Sc3Sb2S (Immm, no. 71), cell parameters taken from Sc3As2S / HSE06 hybrid DFT / electronic DOS in a window of about ±0.2 eV centered on the Fermi energy 0.262 states/eV per atom
InVSe2 (P-6m2, no. 187) / HSE06 hybrid DFT / electronic DOS in a window of about ±0.2 eV centered on the Fermi energy 0.392 states/eV per atom / mean Fermi speed 4.615 10⁵ m/s / G_VRH 27.83 GPa / E_VRH 70.75 GPa / elastic modulus C11 129.2 GPa / elastic modulus C12 39.63 GPa
Mo2RhCo (Pmmm, no. 47) / DFT (PBEsol) / electronic DOS in a window of about ±0.2 eV centered on the Fermi energy 0.616 states/eV per atom / mean Fermi speed 4.948 10⁵ m/s / G_VRH 135.7 GPa / E_VRH 352.1 GPa / ν_VRH 0.297 / speed of sound (longitudinal, polycrystalline) 6.557 km/s
Ti2NbCu6 (P6/mmm, no. 191) / LDA (VWN) / electronic DOS in a window of about ±0.2 eV centered on the Fermi energy 0.552 states/eV per atom
Ti3Pd5 (P4/mmm, no. 123), +3% biaxial strain in (001), no Poisson relaxation / WC / electronic DOS in a window of about ±0.2 eV centered on the Fermi energy 0.701 states/eV per atom
TaS2 (R-3m), +4.5% shear strain between [11-20] and [1-100] / DFT-LDA / electronic DOS in a window of about ±0.2 eV centered on the Fermi energy 0.521 states/eV per atom / mean Fermi speed 5.186 10⁵ m/s
Re2CoZn (P4mm), on the lattice of Mn2CoZn / HSE06 hybrid DFT / electronic DOS in a window of about ±0.2 eV centered on the Fermi energy 0.579 states/eV per atom / mean Fermi speed 2.863 10⁵ m/s
ScCuRhSi2 (I-4m2, no. 119) / DFT (PBEsol) / electronic DOS in a window of about ±0.2 eV centered on the Fermi energy 0.637 states/eV per atom / G_VRH 56.92 GPa / E_VRH 151.9 GPa / elastic modulus C11 198.2 GPa / elastic modulus C12 102.3 GPa / elastic modulus C13 138.2 GPa
Y3ScAu4 (P4/mmm, no. 123) / r2SCAN meta-GGA / electronic DOS in a window of about ±0.2 eV centered on the Fermi energy 0.564 states/eV per atom
ZrInZn2 (I-4m2, no. 119) / HSE06 hybrid DFT / electronic DOS in a window of about ±0.2 eV centered on the Fermi energy 0.618 states/eV per atom / mean Fermi speed 5.237 10⁵ m/s / G_VRH 29.26 GPa / E_VRH 78.89 GPa / elastic modulus C11 129.7 GPa / elastic modulus C12 74.40 GPa
Pt5Pd (Cmmm, no. 65), shear strain of +1.5% between the [001] and [100] directions / r2SCAN+D3(BJ) / electronic DOS in a window of about ±0.2 eV centered on the Fermi energy 1.672 states/eV per atom / strain energy E_s 0.754 meV per atom / τ 1.125 GPa
WSi (P2_13, no. 198), cell parameters taken from CrSi / HSE06 hybrid DFT / electronic DOS in a window of about ±0.2 eV centered on the Fermi energy 0.347 states/eV per atom
2H-TaSe2 (P63/mmc), +2.25% shear strain between [1-100] and [0001] / rVV10 / electronic DOS in a window of about ±0.2 eV centered on the Fermi energy 0.866 states/eV per atom / strain energy E_s 0.256 meV per atom / τ 0.158 GPa
ZrNiSi (I4/mmm, no. 139) / DFT-LDA / electronic DOS in a window of about ±0.2 eV centered on the Fermi energy 0.688 states/eV per atom
ordered Nb0.5Ta0.5Al3 (C2/m, no. 12) / DFT-LDA / electronic DOS in a window of about ±0.2 eV centered on the Fermi energy 0.164 states/eV per atom
TiWSSe3 (P3m1) / GFN1-xTB (tight binding) (remark: doubtful: it relaxed to a cell whose proportions differ from the given one's by over 8%) / electronic DOS in a window of about ±0.2 eV centered on the Fermi energy 0.981 states/eV per atom / G_VRH 29.67 GPa / E_VRH 74.79 GPa / elastic modulus C11 113.0 GPa / elastic modulus C12 16.85 GPa / elastic modulus C13 30.05 GPa